Crystal & Case & Method & Remark & Result \\
\hline
aqueous reaction Hf(OH)₃-OSi(OH)₃ + H₃PO₄ (Hf–O cleavage, Hf silicate cluster model) & microsolvated by 3 extra waters, 1 mol/L etchant, metal binds the entering ligand first & ωB97M-V/SMD//B3LYP-D4 & this method missed its lab check; includes the metal's uptake of water; the metal may hold too few waters; forms with a further bridge, which can be much lower, were left out & complexation free energy at 25 °C (reactant complex minus separated reactants) -68.9 kJ mol⁻¹; relative Gibbs energy of TS1 (Hf-O formation, 25 °C, separated reactants taken as zero) -27.3 kJ mol⁻¹; G_rel of the 1st intermediate (intact bond, new metal-bound group other than H2O, T = 25 °C, referenced to separated reactants) -92.1 kJ mol⁻¹; G(INT2) − G(separated reactants) at 25 °C (bond intact, new non-aqua ligand on the metal) -61.6 kJ mol⁻¹; relative Gibbs energy of TS3 (Hf-O scission, 25 °C, separated reactants = 0) -34.3 kJ mol⁻¹; Gibbs free energy of the product complex relative to the separated reactants at 25 °C -58.3 kJ mol⁻¹ \\
Ge-O bond cleavage in GeH₃-OH by H₃PO₄ in aqueous solution & with 3 extra explicit water molecules and 1 M etchant, via an associative route & LC-ωPBE-D3(BJ)/SMD//B3LYP-D4 & this method missed its lab check & complexation free energy at 25 °C (reactant complex minus separated reactants) 15.6 kJ mol⁻¹; Gibbs activation energy ΔG‡ of TS1 measured from the separate reactants (2 H transfers with formation of the Ge-O bond, 25 °C) 53.2 kJ mol⁻¹; free energy of the adduct intermediate relative to the isolated reactants at 25 °C 53.5 kJ mol⁻¹; Gibbs free energy of TS2 (Ge–O bond cleavage with H transfer) relative to the separated reactants at 25 °C 51.8 kJ mol⁻¹ \\
H₃PO₄-facilitated water attack on cluster-modeled SiGe (Si(GeH₃)(OH)₂-GeH₃) with Si-Ge bond rupture in an aqueous medium & with 3 extra explicit water molecules and 1 M etchant, via an associative route & ωB97M-V/SMD//B3LYP-D4 & this method missed its lab check & complexation free energy at 25 °C (reactant complex minus separated reactants) 24.0 kJ mol⁻¹; relative Gibbs energy of TS1 (Si-O formation, 25 °C, separated reactants taken as zero) 69.9 kJ mol⁻¹; Gibbs free energy of the first intermediate (adduct) relative to the separated reactants at 25 °C 67.4 kJ mol⁻¹; Gibbs free energy of TS2 (Si–Ge bond cleavage with H transfer) relative to the separated reactants at 25 °C 86.0 kJ mol⁻¹; Gibbs free energy of the second intermediate (bond cleaved, new group on the central atom) relative to the separated reactants at 25 °C 66.4 kJ mol⁻¹; ΔG‡ of TS3 (step with 2 H transfers) with respect to the separated reactants at 25 °C 74.8 kJ mol⁻¹ \\
HF₂⁻ attack on Si(OH)₃-OH in aqueous solution with Si–O bond cleavage & no further explicit waters, etchant at 1 mol/L, associative path & LC-ωPBE-D3(BJ)/SMD//B3LYP-D4 & this method missed its lab check; with so few waters the separated reactants lie too high, so the etchant seems too reactive & complexation free energy at 25 °C (reactant complex minus separated reactants) -2.4 kJ mol⁻¹; relative Gibbs energy of TS1 (Si-F formation, 25 °C, separated reactants taken as zero) 37.7 kJ mol⁻¹; free energy of the adduct intermediate relative to the isolated reactants at 25 °C 17.6 kJ mol⁻¹; Gibbs free energy of TS2 (Si–O bond cleavage with H transfer) relative to the separated reactants at 25 °C 28.0 kJ mol⁻¹; Gibbs free energy of the product complex relative to the separated reactants at 25 °C -18.8 kJ mol⁻¹ \\
the aqueous cleavage of the Ti-O bond of Ti(OH)3-OTi(OH)3 (a cluster model of TiO2) by water (helped by NH3) & 3 further explicit waters, etchant at 1 mol/L, hydrolysis & LC-ωPBE-D3(BJ)/SMD//B3LYP-D4 & this method missed its lab check; includes the metal's uptake of water; the metal may hold too few waters; forms with a further bridge, which can be much lower, were left out & complexation free energy at 25 °C (reactant complex minus separated reactants) -11.3 kJ mol⁻¹; transition-state Gibbs energy with respect to the separated reactants (Ti–O scission, 25 °C) 30.1 kJ mol⁻¹; Gibbs free energy of the product complex relative to the separated reactants at 25 °C 10.4 kJ mol⁻¹ \\
aqueous cleavage of the Si-O bond of Si(OH)3-OH by NH2OH (by its O) & with 3 extra explicit water molecules and 1 M etchant, via an associative route & DLPNO-CCSD(T)/CBS//B3LYP-D4 plus ωB97M-V/SMD solvation & this method missed its lab check & complexation free energy at 25 °C (reactant complex minus separated reactants) 26.4 kJ mol⁻¹; relative Gibbs energy of TS1 (Si-O formation, 25 °C, separated reactants taken as zero) 54.2 kJ mol⁻¹; Gibbs free energy of the first intermediate (adduct) relative to the separated reactants at 25 °C 41.0 kJ mol⁻¹; free energy of the hydrogen-transfer transition state TS2 with respect to the isolated reactants at 25 °C 78.6 kJ mol⁻¹; Gibbs free energy of the second intermediate (adduct) relative to the separated reactants at 25 °C 72.3 kJ mol⁻¹; Gibbs free energy of the product complex relative to the separated reactants at 25 °C 28.3 kJ mol⁻¹ \\
cleavage of the Si–N bond of Si(OH)₂-NH in cyclic Si(OH)₂NH(SiH₂NH)₂, a cluster model for silicon nitride, by aqueous HF₂⁻ & with 3 extra explicit water molecules and 1 M etchant, via an associative route & r2SCAN-D4/SMD//B3LYP-D4 & this method missed its lab check & complexation free energy at 25 °C (reactant complex minus separated reactants) 7.1 kJ mol⁻¹; relative Gibbs energy of TS1 (Si-F formation, 25 °C, separated reactants taken as zero) 51.3 kJ mol⁻¹; free energy of the adduct intermediate relative to the isolated reactants at 25 °C 1.3 kJ mol⁻¹; ΔG‡(TS2) with respect to the separated reactants for Si–N bond scission at 25 °C 0.1 kJ mol⁻¹; Gibbs free energy of the product complex relative to the separated reactants at 25 °C -49.7 kJ mol⁻¹ \\
aqueous oxidation of the Si-H bond of SiH(SiH3)2-H (a cluster model of silicon) by H2O2 with HCl & 3 extra explicit H2O, preassociated etchant at 1 mol/L, concerted oxidation & ωB97M-V/SMD//B3LYP-D4 & this method missed its lab check & complexation free energy at 25 °C (reactant complex minus separated reactants) 31.9 kJ mol⁻¹; Gibbs free energy of the product complex relative to the separated reactants at 25 °C -396.9 kJ mol⁻¹ \\
oxidation by H₂O₂(aq) combined with H₃O⁺ of the silicon-germanium bond in the Si(GeH₃)(OH)₂-GeH₃ cluster used to model SiGe & extra explicit H2O: 3, etchant: 1 M and preassociated, oxidation: multistep & r2SCAN-D4/SMD//B3LYP-D4 & this method missed its lab check & complexation free energy at 25 °C (reactant complex minus separated reactants) 1.2 kJ mol⁻¹; Gibbs activation energy ΔG‡ of TS1 measured from the separate reactants (2 H transfers with formation of the Si-O bond, 25 °C) 48.4 kJ mol⁻¹; free energy of the adduct intermediate relative to the isolated reactants at 25 °C 40.4 kJ mol⁻¹; Gibbs free energy change from the free reactants to the second transition state (Ge–O bond forms as the Si–Ge and O–O bonds break and hydrogen is transferred) at 25 °C 37.6 kJ mol⁻¹; Gibbs free energy of the product complex relative to the separated reactants at 25 °C -465.4 kJ mol⁻¹ \\
aqueous cleavage of the Si-N bond of Si(NH2)3-NH2 (a cluster model of silicon nitride) by HO2⁻ (keeping its O-O bond) & with 3 extra explicit water molecules and 1 M etchant, via an associative route & LC-ωPBE-D3(BJ)/SMD//B3LYP-D4 & this method missed its lab check & complexation free energy at 25 °C (reactant complex minus separated reactants) 16.2 kJ mol⁻¹; relative Gibbs energy of TS1 (Si-O formation, 25 °C, separated reactants taken as zero) 51.1 kJ mol⁻¹; Gibbs free energy of the first intermediate (adduct) relative to the separated reactants at 25 °C 39.6 kJ mol⁻¹; Gibbs free energy of the second intermediate (adduct) relative to the separated reactants at 25 °C 10.7 kJ mol⁻¹; Gibbs free energy of the third intermediate (adduct) relative to the separated reactants at 25 °C 15.6 kJ mol⁻¹; relative Gibbs energy of TS3 (Si-N scission, 25 °C, separated reactants = 0) 22.6 kJ mol⁻¹ \\
aqueous In–N oxidation reaction between Br₂ and the InCl₂(H₂O)–NH₂ molecular cluster model of InN & 3 further explicit waters, etchant at 1 mol/L & ωB97M-V/SMD//B3LYP-D4 & this method missed its lab check; includes the metal's uptake of water; the metal may hold too few waters & complexation free energy at 25 °C (reactant complex minus separated reactants) 15.3 kJ mol⁻¹; Gibbs free energy of the product complex relative to the separated reactants at 25 °C -18.5 kJ mol⁻¹ \\
Hf(OH)₃–OHf(OH)₃ + H₃O⁺(aq) (Hf–O acid hydrolysis, HfO₂ cluster model) & microsolvated by 3 additional H2O, c(etchant) = 1 mol/L, bond hydrolysis & ωB97M-V/C-PCM//B3LYP-D4 & this method missed its lab check; includes the metal's uptake of water; the metal may hold too few waters; forms with a further bridge, which can be much lower, were left out & complexation free energy at 25 °C (reactant complex minus separated reactants) -186.0 kJ mol⁻¹; transition-state Gibbs energy with respect to the separated reactants (Hf–O scission, 25 °C) -104.2 kJ mol⁻¹; Gibbs free energy of the product complex relative to the separated reactants at 25 °C -127.4 kJ mol⁻¹ \\
Si-Si oxidation by HO₂⁻(aq) at Si(OH)F-Si (edge of H-passivated Si10 cage, Si(100) cluster model) & stepwise oxidation mechanism, 3 additional explicit waters, etchant concentration 1 mol/L & ωB97M-V/C-PCM//B3LYP-D4 & this method missed its lab check & complexation free energy at 25 °C (reactant complex minus separated reactants) -27.9 kJ mol⁻¹; free energy of the adduct intermediate relative to the isolated reactants at 25 °C -40.5 kJ mol⁻¹; Gibbs free energy of TS2 (Si–O formation, Si–Si and O–O cleavage, H transfer) relative to the separated reactants at 25 °C -15.3 kJ mol⁻¹; Gibbs free energy of the product complex relative to the separated reactants at 25 °C -542.7 kJ mol⁻¹ \\
Si–O bond cleavage in Si(OH)₃-OPO(OH)₂ (a cluster model of phosphosilicate glass) by HF in aqueous solution & with 3 extra explicit water molecules and 1 M etchant, via an associative route & DLPNO-CCSD(T)/CBS//B3LYP-D4 plus ωB97M-V/SMD solvation & this method missed its lab check & complexation free energy at 25 °C (reactant complex minus separated reactants) -0.3 kJ mol⁻¹; relative Gibbs energy of TS1 (Si-F bond forming and H transfer, 25 °C, separated reactants taken as zero) 36.3 kJ mol⁻¹; free energy of the adduct intermediate relative to the isolated reactants at 25 °C -8.8 kJ mol⁻¹; ΔG‡(TS2) with respect to the separated reactants for Si–O bond scission at 25 °C -2.6 kJ mol⁻¹; Gibbs free energy of the product complex relative to the separated reactants at 25 °C -26.4 kJ mol⁻¹ \\
the aqueous cleavage of the Ge-H bond of GeH(GeH3)2-H (a cluster model of germanium) by HF & 3 further explicit waters, etchant at 1 mol/L, direct path with no adduct & PBE0-D3(BJ)/SMD//B3LYP-D4 & this method missed its lab check & complexation free energy at 25 °C (reactant complex minus separated reactants) 27.8 kJ mol⁻¹; ΔG_TS relative to the free reactants at 25 °C (Ge–F formed, Ge–H broken, 4 H transferred) 141.1 kJ mol⁻¹; Gibbs free energy of the product complex relative to the separated reactants at 25 °C 29.2 kJ mol⁻¹ \\
aqueous cleavage of the Si-O bond of SiH-O at a corner of the cage Si4O6, whose other corners bear H (a cluster model of hydrogen silsesquioxane) by acid hydrolysis with H3O⁺ & with 3 extra explicit water molecules and 1 M etchant, via an associative route & ωB97M-V/C-PCM//B3LYP-D4 & this method missed its lab check; probably too high, as the hydronium must stay beside the bond & complexation free energy at 25 °C (reactant complex minus separated reactants) 38.2 kJ mol⁻¹; relative Gibbs energy of TS1 (Si-O formation, 25 °C, separated reactants taken as zero) 72.6 kJ mol⁻¹; free energy of the adduct intermediate relative to the isolated reactants at 25 °C 64.1 kJ mol⁻¹; ΔG(separated reactants → TS2) for Si–O bond cleavage with 2 transfers of H at 25 °C 62.8 kJ mol⁻¹; Gibbs free energy of the product complex relative to the separated reactants at 25 °C -18.6 kJ mol⁻¹ \\
neutral Al–O bond hydrolysis in AlF₂(H₂O)–OAl(OH)₂(H₂O) (Al₂O₃ cluster model) in water & hydrolysis in pure water, 3 additional explicit water molecules & PBE0-D3(BJ)/SMD//B3LYP-D4 & this method missed its lab check; includes the metal's uptake of water; the metal may hold too few waters; forms with a further bridge, which can be much lower, were left out & complexation free energy at 25 °C (reactant complex minus separated reactants) -34.5 kJ mol⁻¹; transition-state Gibbs energy with respect to the separated reactants (Al–O scission, 25 °C) 12.8 kJ mol⁻¹; Gibbs free energy of the product complex relative to the separated reactants at 25 °C -14.8 kJ mol⁻¹ \\
aqueous cleavage of the Si-H bond of Si(SiH3)3-H (a cluster model of silicon) by HF with acetic acid & direct mechanism with no adduct intermediate, 3 additional explicit waters, preformed etchant complex at 1 mol/L & ωB97M-V/C-PCM//B3LYP-D4 & this method missed its lab check & complexation free energy at 25 °C (reactant complex minus separated reactants) 33.5 kJ mol⁻¹; ΔG_TS relative to the free reactants at 25 °C (Si–F formed, Si–H broken, 5 H transferred) 99.5 kJ mol⁻¹; Gibbs free energy of the product complex relative to the separated reactants at 25 °C -18.7 kJ mol⁻¹ \\
reaction SiH(SiH₃)(OH)-SiH₃ + HF (Si-Si cleavage, aqueous, Si cluster model) & with 3 extra explicit water molecules and 1 M etchant, via an associative route & PBE0-D3(BJ)/SMD//B3LYP-D4 & this method missed its lab check & complexation free energy at 25 °C (reactant complex minus separated reactants) 16.2 kJ mol⁻¹; free energy of the adduct intermediate relative to the isolated reactants at 25 °C 62.4 kJ mol⁻¹; Gibbs free energy of TS2 (Si–Si cleavage with 2 H transfers) relative to the separated reactants at 25 °C 89.5 kJ mol⁻¹; Gibbs free energy of the product complex relative to the separated reactants at 25 °C -72.8 kJ mol⁻¹ \\
the aqueous oxidation of the Si-Si bond of Si(SiH3)(OH)2-SiH3 (a cluster model of silicon) by H2O2 with HF & 3 further explicit waters, etchant at 1 mol/L, its parts already together, multistep oxidation & LC-ωPBE-D3(BJ)/SMD//B3LYP-D4 & this method missed its lab check & complexation free energy at 25 °C (reactant complex minus separated reactants) 14.1 kJ mol⁻¹; relative Gibbs energy of TS1 (Si-O bond forming and H transfer, 25 °C, separated reactants taken as zero) 74.0 kJ mol⁻¹; free energy of the adduct intermediate relative to the isolated reactants at 25 °C 71.2 kJ mol⁻¹; Gibbs free energy of TS2 (Si–O bond formation, Si–Si and O–O bond cleavage, 2 H transfers) relative to the separated reactants at 25 °C 107.5 kJ mol⁻¹; Gibbs free energy of the product complex relative to the separated reactants at 25 °C -527.8 kJ mol⁻¹ \\
the aqueous cleavage of the Si-O bond of Si(OH)3-OSi(OH)3 (a cluster model of SiO2) by HF2⁻ with NH4⁺ & 3 further explicit waters, etchant at 1 mol/L, its parts already together, associative path & ωB97M-V/C-PCM//B3LYP-D4 & this method missed its lab check & complexation free energy at 25 °C (reactant complex minus separated reactants) -3.6 kJ mol⁻¹; relative Gibbs energy of TS1 (Si-F formation, 25 °C, separated reactants taken as zero) 29.7 kJ mol⁻¹; Gibbs free energy of the first intermediate (adduct) relative to the separated reactants at 25 °C 25.9 kJ mol⁻¹; Gibbs free energy of the second intermediate (adduct) relative to the separated reactants at 25 °C 32.3 kJ mol⁻¹; relative Gibbs energy of TS3 (Si-O scission, 25 °C, separated reactants = 0) 36.1 kJ mol⁻¹; Gibbs free energy of the product complex relative to the separated reactants at 25 °C 1.7 kJ mol⁻¹ \\
the aqueous cleavage of the Si-Si bond of Si(SiH3)(OH)F-SiH3 (a cluster model of silicon) by water & 3 further explicit waters, in pure water, associative path & ωB97M-V/C-PCM//B3LYP-D4 & this method missed its lab check & complexation free energy at 25 °C (reactant complex minus separated reactants) 16.5 kJ mol⁻¹; Gibbs activation energy ΔG‡ of TS1 measured from the separate reactants (2 H transfers with formation of the Si-O bond, 25 °C) 68.6 kJ mol⁻¹; free energy of the adduct intermediate relative to the isolated reactants at 25 °C 67.6 kJ mol⁻¹; Gibbs free energy of TS2 (Si–Si cleavage with 3 H transfers) relative to the separated reactants at 25 °C 90.5 kJ mol⁻¹; Gibbs free energy of the product complex relative to the separated reactants at 25 °C -108.4 kJ mol⁻¹ \\
H₃O⁺-mediated hydrolytic cleavage of the Si–Si bond in the silicon model cluster Si(SiH₃)(OH)₂-SiH₃ in aqueous acid & explicit solvation by 3 extra waters, 1 molar etchant, direct channel, not via an adduct & PBE0-D3(BJ)/SMD//B3LYP-D4 & this method missed its lab check; probably too high, as the hydronium must stay beside the bond & complexation free energy at 25 °C (reactant complex minus separated reactants) 23.8 kJ mol⁻¹; Gibbs energy at 25 °C of the activated complex (forming Si···O, breaking Si···Si, transfer of 3 H) minus that of the isolated reactants 135.3 kJ mol⁻¹; Gibbs free energy of the product complex relative to the separated reactants at 25 °C -52.1 kJ mol⁻¹ \\
cleavage of the Sn-N bond by aqueous F⁻ in the Sn(OH)₃-NHSn(OH)₃ cluster model of an oxidized Sn nitride surface & microsolvated by 3 extra waters, 1 mol/L etchant, metal binds the entering ligand first & ωB97M-V/SMD//B3LYP-D4 & this method missed its lab check; includes the metal's uptake of water; the metal may hold too few waters; forms with a further bridge, which can be much lower, were left out & complexation free energy at 25 °C (reactant complex minus separated reactants) -84.4 kJ mol⁻¹; relative Gibbs energy of TS1 (Sn-F formation, 25 °C, separated reactants taken as zero) -68.5 kJ mol⁻¹; relative free energy of the pre-cleavage intermediate carrying a new non-aqua ligand on the metal (25 °C, sum of isolated reactants set to zero) -126.0 kJ mol⁻¹; ΔG‡(TS2) with respect to the separated reactants for Sn–N bond scission at 25 °C -54.2 kJ mol⁻¹; Gibbs free energy of the product complex relative to the separated reactants at 25 °C -119.3 kJ mol⁻¹ \\
Zn–O cleavage by H₃PO₄(aq) in Zn(OH)(H₂O)₂–OZn(OH)(H₂O)₂ (In, Ga, Zn or Sn oxide model cluster, e.g. for IGZO or ITO) & microsolvated by 3 extra waters, 1 mol/L etchant, metal binds the entering ligand first & PBE0-D3(BJ)/SMD//B3LYP-D4 & this method missed its lab check; includes the metal's uptake of water; the metal may hold too few waters; forms with a further bridge, which can be much lower, were left out & complexation free energy at 25 °C (reactant complex minus separated reactants) -67.9 kJ mol⁻¹; relative free energy of the pre-cleavage intermediate carrying a new non-aqua ligand on the metal (25 °C, sum of isolated reactants set to zero) -82.2 kJ mol⁻¹; ΔG‡(TS2) with respect to the separated reactants for Zn–O bond scission at 25 °C -60.5 kJ mol⁻¹; Gibbs free energy of the product complex relative to the separated reactants at 25 °C -80.4 kJ mol⁻¹ \\
oxidation of the Si–Ge bond in Si(GeH₃)(OH)₂-GeH₃ (a cluster model of SiGe) by aqueous H₂O₂ in the presence of HF & extra explicit H2O: 3, etchant: 1 M and preassociated, oxidation: multistep & ωB97M-V/C-PCM//B3LYP-D4 & this method missed its lab check & complexation free energy at 25 °C (reactant complex minus separated reactants) 15.7 kJ mol⁻¹; Gibbs activation energy ΔG‡ of TS1 measured from the separate reactants (3 H transfers with formation of the Si-O bond, 25 °C) 82.2 kJ mol⁻¹; free energy of the adduct intermediate relative to the isolated reactants at 25 °C 47.8 kJ mol⁻¹; Gibbs free energy change from the free reactants to the second transition state (Ge–O bond forms as the Si–Ge and O–O bonds break and hydrogen is transferred) at 25 °C 85.7 kJ mol⁻¹; Gibbs free energy of the product complex relative to the separated reactants at 25 °C -460.2 kJ mol⁻¹ \\
silicon–oxygen bond rupture in a cluster model of P2O5–SiO2 glass, Si(OH)₃-OPO(OH)₂, through acid hydrolysis with the H₃O⁺ ion in aqueous media & with 3 extra explicit water molecules and 1 M etchant, via an associative route & ωB97M-V/SMD//B3LYP-D4 & this method missed its lab check; probably too high, as the hydronium must stay beside the bond & complexation free energy at 25 °C (reactant complex minus separated reactants) 10.1 kJ mol⁻¹; Gibbs free energy of the first intermediate (adduct) relative to the separated reactants at 25 °C 38.7 kJ mol⁻¹; Gibbs free energy of the second intermediate (adduct) relative to the separated reactants at 25 °C 59.1 kJ mol⁻¹; Gibbs free energy of the product complex relative to the separated reactants at 25 °C 15.3 kJ mol⁻¹ \\
OH⁻-mediated Ga–N bond scission in the GaN model cluster Ga(OH)₂(H₂O)-NH₂ in water & microsolvated by 3 additional H2O, c(etchant) = 1 mol/L, bond hydrolysis & r2SCAN-D4/SMD//B3LYP-D4 & this method missed its lab check; includes the metal's uptake of water; the metal may hold too few waters & complexation free energy at 25 °C (reactant complex minus separated reactants) -10.4 kJ mol⁻¹; transition-state Gibbs energy with respect to the separated reactants (Ga–N scission, 25 °C) -1.9 kJ mol⁻¹; Gibbs free energy of the product complex relative to the separated reactants at 25 °C -12.6 kJ mol⁻¹ \\
aqueous cleavage of the Si-O bond of Si(OH)3-OCH3 (a cluster model of deposited SiO2) by OH⁻ & with 3 extra explicit water molecules and 1 M etchant, via an associative route & LC-ωPBE-D3(BJ)/SMD//B3LYP-D4 & this method missed its lab check & complexation free energy at 25 °C (reactant complex minus separated reactants) -2.7 kJ mol⁻¹; relative Gibbs energy of TS1 (Si-O formation, 25 °C, separated reactants taken as zero) 46.5 kJ mol⁻¹; free energy of the adduct intermediate relative to the isolated reactants at 25 °C 11.2 kJ mol⁻¹; ΔG‡(TS2) with respect to the separated reactants for Si–O bond scission at 25 °C 40.2 kJ mol⁻¹; Gibbs free energy of the product complex relative to the separated reactants at 25 °C -6.9 kJ mol⁻¹ \\
neutral Si–O bond hydrolysis in Si(OSiH₃)₂Cl–OSiH₃ (SiO₂ cluster model) in water & associative mechanism, in pure water, 3 extra water molecules treated explicitly & r2SCAN-D4/SMD//B3LYP-D4 & this method missed its lab check & complexation free energy at 25 °C (reactant complex minus separated reactants) 25.6 kJ mol⁻¹; relative Gibbs energy of TS1 (Si-O formation, 25 °C, separated reactants taken as zero) 49.2 kJ mol⁻¹; Gibbs free energy of the first intermediate (adduct) relative to the separated reactants at 25 °C 36.6 kJ mol⁻¹; free energy of the hydrogen-transfer transition state TS2 with respect to the isolated reactants at 25 °C 58.6 kJ mol⁻¹; Gibbs free energy of the second intermediate (adduct) relative to the separated reactants at 25 °C 49.2 kJ mol⁻¹; Gibbs free energy of the third intermediate (adduct) relative to the separated reactants at 25 °C 47.9 kJ mol⁻¹ \\
F⁻-induced Si–N scission of Si(OSiH₃)₂(OH)-NHSiH₃ (SiON cluster model) in water & with 3 extra explicit water molecules and 1 M etchant, via an associative route & LC-ωPBE-D3(BJ)/SMD//B3LYP-D4 & this method missed its lab check & complexation free energy at 25 °C (reactant complex minus separated reactants) 26.0 kJ mol⁻¹; relative Gibbs energy of TS1 (Si-F formation, 25 °C, separated reactants taken as zero) 46.3 kJ mol⁻¹; Gibbs free energy of the first intermediate (adduct) relative to the separated reactants at 25 °C 33.3 kJ mol⁻¹; free energy of the hydrogen-transfer transition state TS2 with respect to the isolated reactants at 25 °C 71.3 kJ mol⁻¹; Gibbs free energy of the second intermediate (adduct) relative to the separated reactants at 25 °C 64.9 kJ mol⁻¹; Gibbs free energy of TS3 (H transfer) relative to the separated reactants at 25 °C 65.9 kJ mol⁻¹ \\
the aqueous cleavage of the Si-O bond of Si(CH3)2-O in the ring Si(CH3)2O(SiH2O)2 (a cluster model of a low-k organosilicate) by acid hydrolysis with H3O⁺ & 3 further explicit waters, etchant at 1 mol/L, direct path with no adduct & LC-ωPBE-D3(BJ)/SMD//B3LYP-D4 & this method missed its lab check; probably too high, as the hydronium must stay beside the bond & complexation free energy at 25 °C (reactant complex minus separated reactants) 33.5 kJ mol⁻¹; ΔG(separated reactants → TS, 25 °C) for concerted Si–O bond formation and cleavage with 2 H transfers 103.5 kJ mol⁻¹; Gibbs free energy of the product complex relative to the separated reactants at 25 °C 42.9 kJ mol⁻¹ \\